Calculated properties

PBE0-D3(BJ)//ωB97X-D3(BJ) predicts that the gas-phase abstraction Rh(acac)(cod) + CH3 → Rh(cyclo[CH2CH2CHCHCH2CHCHCH])(acac) + CH4 (acac: acetylacetonate, cod: 1,5-cyclooctadiene) (remark: the same calculation in ωB97M-V missed its lab check on transition metals' reaction enthalpies) has a heat of reaction ΔH at 298 K of -68.5 kJ/mol.

r2SCAN-D4//ωB97X-D3(BJ) predicts that gas-phase Zr(N(CH3)2)4 + HI → Zr(N(CH3)2)3I + HN(CH3)2 (remark: the same calculation in ωB97M-V missed its lab check on transition metals' reaction enthalpies) has a heat of reaction ΔH at 298 K of -117.2 kJ/mol.

PBE0-D3(BJ)//ωB97X-D3(BJ) predicts that gas-phase ligand exchange between WH2Cl4 and BH3 to form WH3Cl3 and BH2Cl (remark: not checked against measurements) has a heat of reaction ΔH at 298 K of -62.3 kJ/mol.

r2SCAN-D4//ωB97X-D3(BJ) predicts that the gas-phase ligand exchange Al(CH3)2Cl + Al(N(CH3)2)3 → Al(N(CH3)2)(CH3)2 + Al(N(CH3)2)2Cl (remark: not checked against measurements) has a heat of reaction ΔH at 298 K of -7.8 kJ/mol.

CCSD(T)//ωB97X-D3(BJ) predicts that the protonolysis reaction In(CH3)3 + CH3C(O)OH → In(CH3C(O)O)(CH3)2 + CH4 in the gas phase has a heat of reaction ΔH at 298 K of -167.2 kJ/mol.

PW6B95-D3(BJ)//ωB97X-D3(BJ) predicts that the protolytic elimination of HCl from NiCl2 + CH3SH to form Ni(CH3S)Cl in the gas phase (remark: the same calculation in ωB97M-V missed its lab check on transition metals' reaction enthalpies) has a heat of reaction ΔH at 298 K of 31.7 kJ/mol.

PBE0-D3(BJ)//ωB97X-D3(BJ) gives the gas-phase protolysis BH2Br + H2 → BH3 + HBr a heat of reaction ΔH at 298 K of 80.0 kJ/mol.

r2SCAN-D4//ωB97X-D3(BJ) gives the protolytic elimination of HF from RuF5 + HBr to form RuBrF4 in the gas phase (remark: the same calculation in ωB97M-V missed its lab check on transition metals' reaction enthalpies) a heat of reaction ΔH at 298 K of -76.8 kJ/mol.

r2SCAN-D4//ωB97X-D3(BJ) gives the gas-phase protolysis RuCl4 + H2O2 → Ru(OOH)Cl3 + HCl (remark: the same calculation in ωB97M-V missed its lab check on transition metals' reaction enthalpies; a ground state's spin is unsure) a heat of reaction ΔH at 298 K of -19.8 kJ/mol.

r2SCAN-D4//ωB97X-D3(BJ) predicts that the gas-phase abstraction Hf(CH3O)4 + Br → Hf(CH3O)3(HCHO) + HBr (remark: the same calculation in ωB97M-V missed its lab check on transition metals' reaction enthalpies) has a heat of reaction ΔH at 298 K of 7.9 kJ/mol.

r2SCAN-D4//ωB97X-D3(BJ) predicts that the protolytic elimination of H2 from SiH2I2 + CH3SH to form SiHI2SCH3 in the gas phase has a heat of reaction ΔH at 298 K of -60.6 kJ/mol.

PW6B95-D3(BJ)//ωB97X-D3(BJ) gives the gas-phase silylation reaction SiH2I2 + Si2Cl6 → SiHI2SiCl3 + SiHCl3 (remark: not checked against measurements) a heat of reaction ΔH at 298 K of -11.8 kJ/mol.

ωB97M-V//ωB97X-D3(BJ) gives the gas-phase ligand exchange WH3Cl2 + BH3 → WH4Cl + BH2Cl (remark: not checked against measurements; strong spin-orbit coupling is left out) a heat of reaction ΔH at 298 K of 50.5 kJ/mol, a Gibbs free energy of reaction at 100 °C and 1 bar of 43.5 kJ/mol, a Gibbs free energy of reaction at 200 °C and 1 bar of 41.5 kJ/mol, a Gibbs free energy of reaction at 300 °C and 1 bar of 39.5 kJ/mol and a Gibbs free energy of reaction at 400 °C and 1 bar of 37.4 kJ/mol.

CCSD(T)//ωB97X-D3(BJ) gives the gas-phase ligand exchange BBr3 + TiCl4 → BBr2Cl + TiBrCl3 (remark: not checked against measurements) a heat of reaction ΔH at 298 K of -11.5 kJ/mol.

CCSD(T)//ωB97X-D3(BJ) predicts that the protolytic elimination of HF from PtF6 + CH3OH to form Pt(CH3O)F5 in the gas phase (remark: the same calculation in ωB97M-V missed its lab check on transition metals' reaction enthalpies; a species has a lower, rearranged form; strong spin-orbit coupling is left out) has a heat of reaction ΔH at 298 K of -154.9 kJ/mol.

PBE0-D3(BJ)//ωB97X-D3(BJ) predicts that the gas-phase protolysis CoCl2 + (CH3)3CNH2 → Co((CH3)3CNH)Cl + HCl (remark: the same calculation in ωB97M-V missed its lab check on transition metals' reaction enthalpies) has a heat of reaction ΔH at 298 K of 74.3 kJ/mol.